amorphous Si4O5N2 network, reaction Si-N + HCl → Si-Cl + H-N of one molecule with one Si-N bond, attack at Si bearing 2 O and 2 N, one 1.73 Å bond chosen as representative, leaving N attached to 3 Si with its other bonds 123° and 125° from it | transition-state theory on r2SCAN+rVV10 (remark: not checked against measurements; a learned potential made the glass; rough, as the saddle's unstable mode wasn't resolved; the attacked bond doesn't fully break; a higher saddle may lie on the way; no tunnelling or back reaction) | log₁₀ A (pre-exponential factor A in s⁻¹, with zero-point correction, 900 °C): 12.5
amorphous GeSe network, reaction Ge-Se + H2O → Ge-OH + H-Se of one molecule with one Ge-Se bond, at one 2.47 Å bond picked as typical, with the attacked Ge bonded to 2 Se and 2 Ge, and the leaving Se to 3 Ge at angles of 111° and 116° to the bond | transition-state theory on r2SCAN+rVV10 (remark: not checked against measurements; a learned potential made the glass; no tunnelling or back reaction) | log₁₀ A (pre-exponential factor A in s⁻¹, with zero-point correction, 25 °C): 15.0 | log10 of the rate constant in s⁻¹ from the pre-reaction complex at 400 °C: 1.2 | common logarithm of the rate per bond in s⁻¹ at sorption equilibrium with 1 bar of gas at 400 °C: -5.3 | log₁₀ A (pre-exponential factor A in s⁻¹, with zero-point correction, 400 °C): 13.8 | log10 of the rate constant in s⁻¹ from the pre-reaction complex at 900 °C: 6.3 | common logarithm of the rate per bond in s⁻¹ at sorption equilibrium with 1 bar of gas at 900 °C: -0.5
Si32C16O48H32 model of organosilicate glass (SiCOH) in which one bridge in four is CH2, reaction Si-O + H2S → Si-SH + H-O of one molecule with one Si-O bond, a single typical 1.63 Å bond between the attacked Si (bound to 4 O) and the leaving O (bound to 2 Si, bond angle 144°) | transition-state theory on r2SCAN+rVV10 (remark: not checked against measurements; the glass is a bond-switching model; no tunnelling or back reaction) | log₁₀ A (pre-exponential factor A in s⁻¹, with zero-point correction, 900 °C): 10.0
amorphous Hf2Si2O5N2 network, reaction Hf-O + H2 → Hf-H + H-O of one molecule with one Hf-O bond, for one 2.21 Å Hf–O bond chosen for its low-energy transition state, attacked Hf coordinated by 6 O, leaving O by 3 Hf, Hf–O–Hf angles 99° and 137° to that bond | transition-state theory on r2SCAN+rVV10 (remark: not checked against measurements; a learned potential made the glass; other bonds change too; the attacked bond doesn't fully break; a higher saddle may lie on the way; no tunnelling or back reaction) | log₁₀ A (pre-exponential factor A in s⁻¹, with zero-point correction, 25 °C): 12.4 | log₁₀ A (pre-exponential factor A in s⁻¹, with zero-point correction, 400 °C): 12.2 | log₁₀ A (pre-exponential factor A in s⁻¹, with zero-point correction, 900 °C): 12.0